Simulation summary

Within r²SCAN+rVV10, MgCd3S4 (space group P-43m) is found to have a theoretical smallest direct gap of 2.09 eV.

a (10-12)-oriented ZnBaGe surface (space group No. 194) (top layer ZnGe, then 2 Ba) was studied in r2SCAN meta-GGA, where its work function φ equals 2.99 eV.